DFT results

RPBE//rev-vdW-DF2 predicts that the reaction SiCl(CH3)2* → Si(CH3)2* + Cl* on Co(0001) has a barrier height from the adsorbed reactant to the transition state of 0.08 eV.
rev-vdW-DF2 gives splitting of CCCH(O)O* into co-products HCOO* and C2* on the (321) face of molybdenum (remark: this method missed its lab check) a barrier height from the adsorbed reactant to the transition state of 0.36 eV.
r2SCAN+rVV10//rev-vdW-DF2 gives the decomposition of surface-bound RuCl2(CO) to surface-bound RuCl(CO) and chlorine adatom on Ru(0001) (remark: the same calculation in rev-vdW-DF2 missed its lab check; the saddle is mainly another motion than the bond's breaking; the top lies below the separated reactants or products) a barrier height from the adsorbed reactant to the transition state of -0.03 eV.
r2SCAN+rVV10//rev-vdW-DF2 gives dissociation of adsorbed MoO2Br into MoO2* and Br* on Si-terminated Mo3Si(110) (remark: the same calculation in rev-vdW-DF2 missed its lab check) a barrier height from the adsorbed reactant to the transition state of 0.87 eV.